{"formula": "tetragonal Hf2Cd intermetallic", "sg": "I4/mmm", "case": "(001) surface, film thickness 20.6 Å", "xc": "PBE", "density of states within about 0.2 eV of the Fermi level [states/eV per atom]": 1.022}
{"formula": "hexagonal WSiC2(11-20) slab", "sg": "P6_3mc", "case": "film thickness 4.7 Å", "xc": "PBEsol", "density of states within about 0.2 eV of the Fermi level [states/eV per atom]": 0.330}
{"formula": "Mn3Sn intermetallic", "case": "thin (0001)-oriented layer, ≈8 Å thick, Mn → Ni substitution at the outermost Mn sites", "xc": "PBE+D2", "density of states within about 0.2 eV of the Fermi level [states/eV per atom]": 0.756, "spin polarisation near the Fermi level [%]": -12.73, "largest spin moment on one atom [μB]": 2.577}
{"formula": "tetragonal hafnium titanium nitride (HfTi2N3)", "sg": "I4/mmm", "case": "(110) surface, film thickness 8.7 Å", "xc": "WC", "density of states within about 0.2 eV of the Fermi level [states/eV per atom]": 0.462}
{"formula": "monoclinic Ta2PdS3Se3", "sg": "Cm", "xc": "PBE+D3(BJ)", "density of states within about 0.2 eV of the Fermi level [states/eV per atom]": 0.151}
{"formula": "Zr", "case": "thin (10-10)-oriented layer, ≈11 Å thick, Zr → Ti substitution at the outermost Zr sites", "xc": "PBEsol", "density of states within about 0.2 eV of the Fermi level [states/eV per atom]": 1.552, "spin polarisation near the Fermi level [%]": 13.30, "largest spin moment on one atom [μB]": 0.672}
{"formula": "B20 MnSi", "sg": "P2_13", "xc": "r2SCAN", "density of states within about 0.2 eV of the Fermi level [states/eV per atom]": 0.400, "spin polarisation near the Fermi level [%]": -3.34, "largest spin moment on one atom [μB]": 2.144, "experimental value": "ordered moment 0.4 μB (B20, for Mn, approximate, low-temperature helical phase)"}
{"formula": "HfZrN2", "sg": "C2/m", "xc": "revPBE", "density of states within about 0.2 eV of the Fermi level [states/eV per atom]": 0.312}
{"formula": "TiNbO4", "sg": "I-4m2", "case": "(100) surface, 5.9 Å film", "xc": "r2SCAN", "density of states within about 0.2 eV of the Fermi level [states/eV per atom]": 0.178, "spin polarisation near the Fermi level [%]": 11.32, "largest spin moment on one atom [μB]": 0.211}
{"formula": "LiAuSn2", "sg": "P-3m1", "case": "(10-10) surface, 7.5 Å film", "xc": "rev-vdW-DF2", "density of states within about 0.2 eV of the Fermi level [states/eV per atom]": 0.347}
{"formula": "tetragonal lanthanum iron phosphide (LaFe2P2)", "sg": "I4/mmm", "case": "(101) surface, film thickness 7.1 Å", "xc": "PBE", "remark": "doubtful", "density of states within about 0.2 eV of the Fermi level [states/eV per atom]": 1.094}
{"formula": "Pd", "xc": "revPBE", "density of states within about 0.2 eV of the Fermi level [states/eV per atom]": 2.168, "mean Fermi velocity [10⁵ m/s]": 2.856}
{"formula": "tetragonal TaNiAl2 intermetallic", "sg": "I-4m2", "case": "(100) surface, film thickness 5.7 Å", "xc": "PW91", "density of states within about 0.2 eV of the Fermi level [states/eV per atom]": 0.731}
{"formula": "tetragonal W2Ni intermetallic", "sg": "I4/mmm", "case": "(110) surface, film thickness 9.0 Å", "xc": "PBE", "density of states within about 0.2 eV of the Fermi level [states/eV per atom]": 1.756}
{"formula": "orthorhombic Hf3CN2(001) slab", "sg": "Immm", "case": "film thickness 19.3 Å", "xc": "r2SCAN+SOC", "density of states within about 0.2 eV of the Fermi level [states/eV per atom]": 0.310}
{"formula": "WMo2 intermetallic", "case": "thin (110)-oriented layer, ≈9 Å thick, Mo → Ta substitution at the outermost Mo sites", "xc": "LDA", "density of states within about 0.2 eV of the Fermi level [states/eV per atom]": 0.763}
{"formula": "tetragonal yttrium iron nickel silicide (YFeNiSi2)", "sg": "I-4m2", "case": "(100) surface, film thickness 7.7 Å", "xc": "PBE", "remark": "doubtful", "density of states within about 0.2 eV of the Fermi level [states/eV per atom]": 0.768}
{"formula": "ω-Ti(10-10) slab", "case": "film thickness 6.6 Å", "xc": "PBE", "density of states within about 0.2 eV of the Fermi level [states/eV per atom]": 1.820}
{"formula": "LiC6", "sg": "P6/mmm", "case": "(10-10) surface, 14.9 Å film", "xc": "PBEsol", "density of states within about 0.2 eV of the Fermi level [states/eV per atom]": 0.251}
{"formula": "hexagonal TaSiC2", "sg": "P6_3mc", "xc": "PBE", "density of states within about 0.2 eV of the Fermi level [states/eV per atom]": 0.349, "shear modulus (Hill average) [GPa]": 97.36, "Young's modulus (Hill average) [GPa]": 251.0, "elastic constant C11 [GPa]": 376.3, "elastic constant C12 [GPa]": 109.5, "elastic constant C13 [GPa]": 104.7}
{"formula": "sodium oxide (NaO2)", "case": "thin (010)-oriented layer, ~8 Å thick", "xc": "r2SCAN", "density of states within about 0.2 eV of the Fermi level [states/eV per atom]": 1.024}
{"formula": "hexagonal zirconium aluminum nitride (Zr2AlN)", "sg": "P6_3/mmc", "case": "(10-10) surface, film thickness 14.1 Å", "xc": "PBEsol", "density of states within about 0.2 eV of the Fermi level [states/eV per atom]": 0.621}
{"formula": "orthorhombic titanium vanadium tungsten nitride (TiVWN3)", "sg": "Amm2", "case": "(010) surface, film thickness 8.5 Å", "xc": "PBE", "density of states within about 0.2 eV of the Fermi level [states/eV per atom]": 0.543}
{"formula": "Mg2Zn intermetallic", "case": "thin (001)-oriented layer, thickness ≈ 10 Å, indexed as {0001} in the underlying hexagonal cell, In substituted for the outermost Mg", "xc": "PBE", "remark": "doubtful", "density of states within about 0.2 eV of the Fermi level [states/eV per atom]": 0.413}